monoclinic NaLaScNbO$_6$ (space group No. 12) by HSE06 hybrid DFT → computed energy band gap 4.71 eV
hexagonal praseodymium hydroxide by HSE06 hybrid DFT (remark: 4f levels left out) → computed energy band gap 5.41 eV
monoclinic Na$_2$MnO$_2$ (space group No. 15) by r2SCAN meta-GGA → computed energy band gap 1.04 eV
InSI (space group Pmmn) by HSE06 hybrid DFT → computed energy band gap 2.22 eV
hexagonal VSe$_2$ (vanadium diselenide) (space group No. 194) by rev-vdW-DF2 → computed energy band gap 0.00 eV
monoclinic HgZn$_2$S$_3$ (space group No. 9) by HSE06 hybrid DFT → computed energy band gap 2.16 eV
tetragonal S$_4$N$_2$ (tetrasulfur dinitride) (space group No. 102) by evGW0 → computed energy band gap 3.26 eV
triclinic Pd$_{13}$Al$_2$ (space group No. 2) by r2SCAN meta-GGA → computed energy band gap 0.00 eV
orthorhombic Rb$_2$AgVS$_4$ (space group No. 70) by DD-RSH-CAM with spin-orbit coupling → computed energy band gap 3.44 eV
tetragonal Ba$_3$SiO$_5$ (tribarium silicate) (space group No. 140), start: r²SCAN by GW (G₀W₀@r2SCAN) → computed energy band gap 5.73 eV
spinel magnesium gallate by r2SCAN meta-GGA → computed energy band gap 4.11 eV
Zn2AlAsS2 (space group P3m1) by HSE06 hybrid DFT → computed energy band gap 2.24 eV
tetragonal ordered FeGe$_{0.5}$Si$_{0.5}$ (space group No. 123) by r2SCAN meta-GGA → computed energy band gap 0.00 eV
triclinic YTi$_7$Nb$_8$C$_{16}$ (space group No. 2) by r2SCAN meta-GGA → computed energy band gap 0.00 eV
monoclinic Tl$_2$Zn$_3$F$_8$ (space group No. 12) by HSE06 hybrid DFT → computed energy band gap 5.08 eV
Sn4GeTe4Se (space group R3m) by HSE06 hybrid DFT → computed energy band gap 0.44 eV
HfGeSe3 (space group R-3) by HSE06 hybrid DFT → computed energy band gap 0.98 eV
Gd2USe5 (space group Pnma, no. 62) by HSE06 hybrid DFT → computed energy band gap 1.56 eV
Rh3InSnSe2 (space group R-3m) by r2SCAN meta-GGA → computed energy band gap 0.00 eV
rhombohedral DySbTe$_2$Se (space group No. 160) by r2SCAN+rVV10 (remark: 4f levels left out) → computed energy band gap 1.14 eV
Cu2MgGeSe4 (space group I-42m) by HSE06+D3 → computed energy band gap 1.44 eV
ZnSnSbP (space group Cc) by evGW0 → computed energy band gap 0.87 eV
tetragonal TaCd$_8$Zn$_7$Si$_{16}$P$_{32}$ (space group No. 82) by r2SCAN meta-GGA → computed energy band gap 0.24 eV
hexagonal Y$_5$Pb$_3$ (space group No. 193) by revTPSS → computed energy band gap 0.00 eV